Calculated properties

## trigonal IrSF (P3m1, trigonal)
r2SCAN+D3(BJ) results
average volume per atom: 15 Å³ per atom